DFT results

compound; symmetry; case; functional; remark; result
Sc₂AlP₃; P-6m2; P = 5 GPa; RPBE; -; DOS within ~0.2 eV of EF 0.183 states/eV per atom
ordered PdGe₀.₅Si₀.₅; P2₁/m; +3% shear deformation between [001] and [100]; rSCAN; -; DOS within ~0.2 eV of EF 0.280 states/eV per atom
NbSiC₂; P3m1; (0001) plane strained biaxially by -2.4%, remaining dimensions unchanged; GGA-PBEsol; -; DOS within ~0.2 eV of EF 0.275 states/eV per atom
WP; Fm-3m; -; r2SCAN meta-GGA; -; "DOS within ~0.2 eV of EF 0.968 states/eV per atom; total energy with respect to the WC structure type 859.5 meV per atom"
MoRe₃; P-6m2; -; GGA-PBE; -; "DOS within ~0.2 eV of EF 1.039 states/eV per atom; mean Fermi speed 3.985 10⁵ m/s; energy relative to the Pmm2 phase -5.15 meV per atom"
TaSSe; -; freestanding sheet; MS2; -; DOS within ~0.2 eV of EF 0.798 states/eV per atom
Fe₃Co₂Pd; P4/mmm; fixed Fe₃Co₂Ni cell; GGA-PBEsol; -; "DOS within ~0.2 eV of EF 0.972 states/eV per atom; spin polarization near EF -74.46 %; largest local spin magnetic moment μ_spin 2.726 μ_B"
TiNbC₂; R-3m; -; GGA-PBE; -; "DOS within ~0.2 eV of EF 0.322 states/eV per atom; mean Fermi speed 6.055 10⁵ m/s"
SnSTe; -; freestanding sheet; PBEsol+SOC; -; DOS within ~0.2 eV of EF 0.607 states/eV per atom
TaCo; P-6m2; -; rSCAN; -; "DOS within ~0.2 eV of EF 0.943 states/eV per atom; mean Fermi speed 3.230 10⁵ m/s; spin polarization near EF -28.16 %; largest local spin magnetic moment μ_spin 1.198 μ_B"
Mo₂S₃; P2₁/m; -; GFN1-xTB (tight binding); doubtful: it relaxed to a cell whose proportions differ from the given one's by over 8%; DOS within ~0.2 eV of EF 0.213 states/eV per atom
Fe2OS; P-6m2; at 10 GPa; r2SCAN meta-GGA; -; "DOS within ~0.2 eV of EF 0.731 states/eV per atom; spin polarization near EF -24.02 %; largest local spin magnetic moment μ_spin 2.436 μ_B"
Zr2Ti3N5; C2/m; +1.5% biaxial strain in the (001) plane, other dimensions held; GGA-PBE; -; "DOS within ~0.2 eV of EF 0.439 states/eV per atom; energy relative to the unstrained structure 8.496 meV per atom; mean in-plane stress (negative in compression) 8.382 GPa"
PbHg3SeTe3; P4/mmm; at 1.5 GPa; GGA-PBE; doubtful; DOS within ~0.2 eV of EF 0.412 states/eV per atom
VS2; -; sheet, +0.75% uniaxial strain in its plane, at right angles to a shortest lattice vector; GGA-PBEsol; -; "DOS within ~0.2 eV of EF 0.771 states/eV per atom; energy relative to the unstrained structure 0.542 meV per atom; σ2D (uniaxial, tensile positive) 0.733 N/m"
HfN; P6₃/mmc; -; LAK; -; "DOS within ~0.2 eV of EF 0.245 states/eV per atom; mean Fermi speed 5.224 10⁵ m/s"
CdCoO2; R-3m; -; GGA-PBE; doubtful: the average over energy may be far from the value at the Fermi level itself, and can even change the other way; DOS within ~0.2 eV of EF 0.962 states/eV per atom
CoPt₂NiSi₄; Pm; -1% equibiaxial strain in (010); TPSS; doubtful: the average over energy may be far from the value at the Fermi level itself, and can even change the other way; DOS within ~0.2 eV of EF 0.296 states/eV per atom
Au₃Ag₂Cu₂Al₂; P3m1; -; GGA-PBEsol; -; DOS within ~0.2 eV of EF 0.278 states/eV per atom
HfTaSi; Ima2; on the lattice of HfWSi; LAK; -; DOS within ~0.2 eV of EF 0.467 states/eV per atom
LaPd₂Sb₂; P4/nmm; -; rSCAN; -; DOS within ~0.2 eV of EF 0.350 states/eV per atom
Fe₂PtPd; Cmmm; -; DFT-LDA; -; "DOS within ~0.2 eV of EF 0.672 states/eV per atom; mean Fermi speed 4.263 10⁵ m/s; spin polarization near EF -43.96 %; largest local spin magnetic moment μ_spin 2.863 μ_B"
TaPtSe₄; C2/m; -; DFT-LDA; -; DOS within ~0.2 eV of EF 0.556 states/eV per atom
Ba₂HfTiSe₆; P-3m1; uniaxial ε_[0001] = +3%, ε⊥ = 0; GGA-PBEsol; -; "DOS within ~0.2 eV of EF 0.260 states/eV per atom; energy relative to the unstrained structure 6.249 meV per atom; uniaxial stress (+ tensile, − compressive) 2.586 GPa"